DFT results

SCAN+rVV10 run on MnNiPdS6 [P312] (remark: not the ground state) finished: maximum spin magnetic moment on a single atom = 2.986 μ_B